r²SCAN ΔSCF run on amorphous SiO₂ film with TiN(001) top and bottom electrodes and 1.7 × 10¹⁴ cm⁻² of extra oxygen, O atom (bonded to 2 Si at 1.62 to 1.71 Å with an angle of 96°; 2.5 Å from the defect's centre; 3.8 Å into the amorphous SiO2 from the electrode's outer plane) at interstitial H (2.0 Å into the amorphous SiO2 from the electrode's outer plane) in a stack (remark: atoms' shifts narrowly missed their lab check; one small model of the interface) finished: O 1s core-level shift relative to the same atom in the defect-free structure = -1.21 eV
scalar-relativistic MP2 run on single gas-phase pair of neutral Si and Rh atoms, lowest-energy electronic solution found, vs. two non-interacting atoms (remark: not checked against measurements) finished: interaction energy at a separation of 0.2 Å = 11308.7 eV, interaction energy at a separation of 0.25 Å = 6929.1 eV, interaction energy at a separation of 0.3 Å = 4555.7 eV, interaction energy at a separation of 0.35 Å = 3173.9 eV, interaction energy at a separation of 0.4 Å = 2258.4 eV, interaction energy at a separation of 0.45 Å = 1613.3 eV
HISS run on O vacancy with added H near the interface of orthorhombic Hf0.5Zr0.5O2(100) on amorphous SiO2, located 0.3 Å inside the orthorhombic Hf₀.₅Zr₀.₅O₂ layer from interface 1 (remark: one site in one model; a metastable level in HSE06; includes a wider rearrangement of the stack; the same calculation in HSE06 missed its lab check) finished: E(0/-1) − Ev, orthorhombic Hf₀.₅Zr₀.₅O₂ = 4.41 eV
PBEsol on rescaled r²SCAN geometries run on Mo₃Al (#223), freestanding 0.19-nm-thick (100)-oriented thin film, 1 atomic layer, both faces Al/Mo-terminated (remark: functionals differ widely on its moments) finished: N(EF) = 1.69 states/(eV atom)
PBEsol (partly with r²SCAN force constants) + T-matrix and Boltzmann transport run on silicon (Si), Pt interstitial, neutral charge state, defect density 1×10²⁰ cm⁻³ (remark: the same calculation in r2SCAN missed its lab check; from a small supercell, whose images affect the defect strongly; rough, as an atom is too loosely held to be harmonic; rough, as it relaxed to another structure than r2SCAN's; that move may be an artifact of one k-point; rough, as its distortion may be an artifact of one k-point) finished: phonon thermal conductivity at 200 K = 44.9 W/(m·K), phonon thermal conductivity at 400 K = 30.3 W/(m·K), phonon thermal conductivity at 600 K = 23.2 W/(m·K)
r2SCAN meta-GGA run on excess fluorine atom in a-Ti₃₅Si₂₂N₄₃, in one cell, at the most stable site, with nearby atoms Ti 1.99, Ti 2.10, N 2.69 Å away (remark: a learned potential made the glass) finished: atoms-in-molecules (AIM) net charge on the F atom = -0.80 e, estimated fluorine partial volume v_F = 3.7 Å3, max. host atom displacement (Si moves most) = 0.70 angstrom
r²SCAN+rVV10 with HSE06 band edges run on 2H-MoS2 (P63/mmc), Be on Mo's site (remark: a further charge may be stable) finished: maximum stable charge state = 0.00 e, lower end of the stable charge-state range = -2 e
a collision-limit estimate on CCSD(T)//PBE0-D3(BJ) run on the gas-phase reaction InBr3(py) → InBr3 + pyridine, py: pyridine (remark: not checked against measurements) finished: upper-limit estimate of log10(k∞ / s⁻¹) at T = 200 °C = 3.5, upper-limit estimate of log10(k∞ / s⁻¹) at T = 300 °C = 6.0, upper-limit estimate of log10(k∞ / s⁻¹) at T = 400 °C = 7.8
rev-vdW-DF2 run on surface step Al(CH₃)₃* + RuF₅* → Al(CH₃)₃F* + RuF₄* on the aluminum-terminated (100) face of RuAl (remark: DFT didn't follow the whole path) finished: dTS(Ru-F), breaking bond = 2.44 angstrom, Al-F bond length in the transition state (forming bond) = 4.72 angstrom, absolute value of the transition-state imaginary frequency, frozen slab = 290 cm-1, Q_ads^TS (Bader, net) = -3.60 e, ΔE_ZPE‡ for the forward reaction = -0.05 eV
HSE06 at r²SCAN's lattice run on 4H-silicon carbide (#186), defect pair of the C self-interstitial and C on the Si site, 4H polytype, charge +1, Cs symmetry, local vibrational mode: the 2nd highest of 7 finished: harmonic vibrational wavenumber = 1146 cm-1
r²SCAN-D4//ωB97X-D3(BJ) run on gas-phase dissociation Ta(O)Me2 → Ta(O)Me + CH3 (remark: not checked against measurements) finished: 0 K bond dissociation energy = 3.25 eV
r2SCAN meta-GGA run on a stack of amorphous HfO2 between Ti3AlC(001) electrodes, interface 2 (remark: one small model of the interface; the same calculation in HSE06 failed its lab check on electron barriers) finished: p-type SBH, EF − E_VBM(oxide) = 3.84 eV